formula	symmetry	case	measured	theory	remark	result
Ba6Ni2S7O	#5	-	-	HSE	-	net magnetization 0.25 μ_B/atom
CdZn4O5(100)	#82	11.0 Å film	-	optPBE-vdW	-	EA 5.34 eV
Ti6C2O	P42/mnm	(001) surface, 18.3 Å film	-	r²SCAN	-	electronic DOS in a window of about ±0.2 eV centered on the Fermi energy 0.660 states/eV per atom
LiRaFeF6(11-20)	#149	5.3 Å film	-	HSE	-	mean nearest-neighbor separation 1.977 Å; height difference between the highest and lowest nuclei in the film 4.728 Å; closest atom–atom distance 1.855 Å
Ni5SiSeS	#63	-	-	r²SCAN+D3(BJ)	-	electronic DOS in a window of about ±0.4 eV centered on the Fermi energy 0.542 states/eV per atom; alloy formation enthalpy from the I4/mmm parent compounds Ni5SiSe2 and Ni5SiS2 -0.796 meV/atom
CoIn2	Fddd	(100) surface, 6.4 Å film	-	HISS	-	highest spin magnetic moment among all atomic sites 1.909 Bohr magnetons
Ag4CuAl3(110)	#10	9.8 Å film	-	LDA	-	work function 4.65 eV
Zr2AuAg	#123	neutral interstitial C atom (C_i), 32-atom cell	-	GGA-PBEsol	-	electronic DOS in a window of about ±0.4 eV centered on the Fermi energy 0.936 states/eV per atom
Hf2ZrIrAu2Al3	#38	Na incorporated on the Zr sublattice (Na_Zr), 1 in 4	-	LDA	-	electronic DOS in a window of about ±0.4 eV centered on the Fermi energy 0.565 states/eV per atom
Ca2Pd2Ge	C2/c	-	-	HSE	-	calculated energy band gap 0.00 eV
AuCoO2	#194	Pb incorporated on the Co sublattice (Pb_Co), 25% Pb	-	HSE	-	calculated energy gap between occupied and unoccupied states 0.000 eV
Pd8Te7Cl	#8	close pair	-	LDA	-	electronic DOS in a window of about ±0.4 eV centered on the Fermi energy 0.536 states/eV per atom
Zr2NbSe6	-	sheet	-	r²SCAN	doubtful	electronic DOS in a window of about ±0.4 eV centered on the Fermi energy 0.433 states/eV per atom
BaSn2Ge	#121	-	-	r²SCAN	-	electronic DOS in a window of about ±0.4 eV centered on the Fermi energy 0.446 states/eV per atom; Hill shear modulus 21.59 GPa; polycrystalline Young's modulus (Hill) 54.77 GPa; alloy formation enthalpy from the I4/mmm parent compounds BaGe3 and BaSn3 20.36 meV/atom; Poisson's ratio (Voigt–Reuss–Hill average) 0.269; longitudinal wave speed cL in a polycrystal 3.296 km/s
CoPSe	#61	-	-	PET-OMat-S (machine-learned potential)	-	ΔHf -0.48 eV per atom
Ru3Ir2Ni	P3m1	-	-	GGA-PBEsol	-	calculated energy band gap 0.00 eV
MgLa3Al2	#123	Ni incorporated on the Al sublattice (Ni_Al), 1 in 8	-	r²SCAN	-	ΔE_sub 0.52 eV
MgO(10-10)	#186	11.3 Å film	MgO (Fm-3m): surface energy = 1.2 J/m² (single crystal, solid-vapour)	revTPSS	doubtful: it includes the strain energy of another functional's geometry	surface energy 1.55 J/m2
Sc4RhGa3	P4/mmm	-	-	r²SCAN+SOC	doubtful: it includes the strain energy of another functional's geometry	ΔHf -0.77 eV per atom
Al4P3As(11-20)	#156	3.9 Å film	-	HSE	-	EA 3.46 eV
RbMnAs	#129	neutral Rb vacancy (V_Rb), 24-atom cell, from the pure elements	-	optB88-vdW	doubtful: it includes the strain energy of another functional's geometry	formation energy 1.22 eV
WMo2SnS8	#156	neutral S-on-Mo antisite defect (S_Mo) (site 1 of 2), 36-atom cell, from the pure elements	-	PET-MAD-S 1.6 (machine-learned potential)	doubtful: it includes the strain energy of another functional's geometry	formation energy 5.47 eV
rhombohedral LaAlO3	R-3c	Br substituting for O, 1 in 24	-	HSE	doubtful: it includes the strain energy of another functional's geometry	ΔE_sub 9.35 eV
HfZr2TiSe8	#156	Cl incorporated on the Se sublattice (Cl_Se) (site 7 of 8), 1 in 32	-	r²SCAN+D3(BJ)	-	calculated energy gap between occupied and unoccupied states 0.000 eV
Nb2VAu2	#139	neutral Nb-on-Au antisite defect (Nb_Au), 25-atom cell, from the pure elements	-	HSE	doubtful: it includes the strain energy of another functional's geometry	formation energy 1.19 eV
ilmenite-type CaSnO3	-	Hf incorporated on the Ca sublattice (Hf_Ca), 1 in 6	-	r²SCAN	doubtful: two programs disagree under PBEsol	ΔE_sub -0.08 eV
Sr3RhIn3Sn2(10-10)	#189	6.7 Å film	-	r²SCAN	-	mean nearest-neighbor separation 3.029 Å; height difference between the highest and lowest nuclei in the film 5.356 Å; closest atom–atom distance 2.955 Å
InAl2NAs2	#8	S incorporated on the N sublattice (S_N), 1 in 6	-	r²SCAN	-	ΔE_sub -0.59 eV
BaSbO3	#12	-	-	OFR2	doubtful	electron band mass 0.27 m_0
ZnHgSSe	#9	-	-	Stillinger-Weber (force field)	-	cell volume per atom 23.9 Å³/atom
SeS2	#1	Te incorporated on the Se sublattice (Te_Se) (site 1 of 2), 1 in 12	-	HSE06+D3(BJ)	-	calculated largest spacing between adjacent energy levels near the Fermi level 2.156 eV; calculated energy gap between occupied and unoccupied states 2.156 eV
NbIr3AlSi	#139	-	-	GAM	-	electronic DOS in a window of about ±0.4 eV centered on the Fermi energy 0.373 states/eV per atom; alloy formation enthalpy from the P4/mmm parent compounds NbIr3Al2 and NbIr3Si2 -25.89 meV/atom